Computed values

Formula; Symmetry; System; Theory; N(E) within ~0.4 eV of E_F [states/eV per atom]; Strain energy [meV atom⁻¹]; Stress along the uniaxial loading direction (positive for tension) [GPa]
HfNbSi2C4; P3m1; -1.5% uniaxial strain along [0001]; DFT (PBEsol); 0.265; 2.185; -3.257